| Compound | Space group | Method | Result | lab value |
|---|---|---|---|---|
| Cu3AsSe3S | Cm | r2SCAN meta-GGA | mass density 5.41 g cm⁻³; energy relative to the most stable decomposition products 13 meV per atom; E_coh per atom 3.35 eV atom⁻¹; density of states at the Fermi level 0.20 per eV per atom | - |
| Ca3Ta2O8 | I41/a, #88 | r2SCAN meta-GGA | mass density 5.93 g cm⁻³; energy relative to the most stable decomposition products 25 meV per atom; E_coh per atom 6.76 eV atom⁻¹ | - |
| Rh4GeSb3 | Pm | r2SCAN meta-GGA | mass density 9.91 g cm⁻³; energy relative to the most stable decomposition products 11 meV per atom; E_coh per atom 4.67 eV atom⁻¹; density of states at the Fermi level 0.39 per eV per atom | - |
| SiS2 | P21/c | r2SCAN+D4 | mass density 2.21 g cm⁻³; energy relative to the most stable decomposition products -457 meV per atom | SiS2 (orthorhombic, Ibam): density 2.02 g/cm³ |
| AgIn5Se4S4 | P-42m | r2SCAN+rVV10 | mass density 4.98 g cm⁻³; energy relative to the most stable decomposition products 36 meV per atom; E_coh per atom 3.45 eV atom⁻¹ | - |
| SrSeO4 | I41/a | r2SCAN+rVV10 | mass density 4.66 g cm⁻³; energy relative to the most stable decomposition products -139 meV per atom; E_coh per atom 4.58 eV atom⁻¹ | SrSeO4 (orthorhombic): density 4.25 g/cm³ (298 K) |
| Rh4Pd2In2C | I4/mmm, #139 | r2SCAN meta-GGA | mass density 11.05 g cm⁻³; energy relative to the most stable decomposition products 58 meV per atom; E_coh per atom 4.97 eV atom⁻¹; density of states at the Fermi level 0.87 per eV per atom | - |
| La2MgMnO6 | R-3, #148 | r2SCAN meta-GGA | mass density 6.46 g cm⁻³; energy relative to the most stable decomposition products -74 meV per atom; E_coh per atom 6.18 eV atom⁻¹ | - |